Task: estimate the r2SCAN meta-GGA result for amorphous Si18Se82 (remark: a learned potential made the glass).
Answer: DC dielectric constant 6.91

Q: What does r2SCAN with HSE06's shift give for amorphous Ge23Te39Se38 (remark: a learned potential made the glass)?
A: The index of refraction at 1550 nm is 3.125.

Task: estimate the r2SCAN with HSE06's shift result for amorphous (In$_{2}$O$_{3}$)$_{0.59}$(Ga$_{2}$O$_{3}$)$_{0.41}$ (remark: a learned potential made the glass).
Answer: index of refraction at 633 nm 2.047

Q: What does r2SCAN with HSE06's shift give for amorphous Al$_{0.43}$Hf$_{0.29}$Zr$_{0.28}$O$_{1.579}$N$_{0.137}$ (remark: a learned potential made the glass)?
A: The computed E$_{g}$ (Tauc) is 4.49 eV and the index of refraction at 633 nm is 2.035.